Simulation summary

Task: estimate the DFT-r2SCAN result for a random alloy of Ni$_{x}$Fe$_{1-x}$Al (x = 0.5) [Pm$\bar{3}$m].
Answer: average Ni–Al nearest-neighbor distance 2.49 angstrom and average Fe–Al nearest-neighbor distance 2.51 angstrom